Computed values

Within r2SCAN, F5 Fr2 Tl1 [No. 123] is found to have a distance to the convex hull of 0.0 meV/atom, a calculated density of 6.04 g/cm3 and a ΔE_f with SOC of -2.499 eV atom⁻¹. Au1 Fe4 Ti1 [No. 216] was studied in r²SCAN with spin–orbit coupling, where its spin magnetisation equals 1.30 T. Na1 Ni4 P3 [No. 123] was studied in r2SCAN, where its density of states at the Fermi level equals 0.58 per eV per atom. Within r2SCAN, V4 W3 [No. 139] is found to have a formation energy from the elements of -0.1 eV atom⁻¹. Cl6 Li2 Pb1 Sn1 [No. 146] was studied in r²SCAN+rVV10, where its m* of holes parallel to the (001) plane equals 4.6 mₑ and its c-axis hole effective mass equals 4.0 mₑ. K2MnTe2 [Ibam] was studied in r²SCAN+rVV10, where its elastic tensor component C11 equals 29.9 GPa, its elastic tensor component C12 equals 15.8 GPa, its elastic tensor component C13 equals 13.4 GPa, its elastic tensor component C22 equals 38.0 GPa, its elastic tensor component C23 equals 8.0 GPa and its elastic tensor component C33 equals 43.9 GPa. Within HSE06, Ag1 Bi1 Cl6 Pb1 [No. 163] is found to have a calculated minimum direct band gap of 3.71 eV, a calculated fundamental gap including spin–orbit effects of 2.46 eV and a calculated lowest direct energy gap with spin–orbit effects of 2.46 eV. Na4 Pu1 S8 Sc3 [No. 166] was studied in r²SCAN shifted to the HSE06 gap, where its refractive index at 589 nm (E ⊥ c) equals 2.84 and its index of refraction for c-polarized light (589 nm) equals 2.30. Ni1 Ta1 Zr2 [No. 123] was studied in r2SCAN, where its density of states at the Fermi level equals 0.74 per eV per atom. Within r²SCAN+rVV10, C₁₀H₈N₂O [No. 2] is found to have a m_e* (DOS) of 11 mₑ, a N_C (300 K) of 9e+20 cm^-3, a ΔE to next CB of 0.18 eV, a hole effective mass m_h* of 6.8 mₑ, a DOS effective mass m*_DOS (holes) of 5.8 mₑ and a N_v at room temperature of 3.5e+20 cm^-3. Within r2SCAN, Ga3 Ir4 Ni1 Y2 [No. 115] is found to have a site-resolved magnetic moment (Ni) of 0.57 Bohr magnetons. As3 La1 [No. 12] was studied in r2SCAN, where its mean Bader charge on lanthanum atoms equals 1.61 e and its mean Bader charge on arsenic atoms equals -0.54 e. C₁₈H₁₀Cl₆N₄ [No. 15] was studied in r²SCAN+rVV10, where its formation energy from the elements equals 0.0 eV atom⁻¹. Al9 Co2 Eu1 [No. 191] was studied in r2SCAN, where its saturation magnetic polarisation J_s equals 0.40 T and its spin polarization at the Fermi level equals 23 %. Within r2SCAN, Ge1 Mg2 Pt1 Sr1 [No. 107] is found to have an absorptive part of the interband relative permittivity at 3 eV of 11 and an absorptive part of the interband relative permittivity at 5 eV of 4.5. Within r²SCAN+U, Cl6 Li2 Sr1 V1 [No. 146] is found to have a m* of holes parallel to the (001) plane of 20 mₑ and a c-axis hole effective mass of 12 mₑ.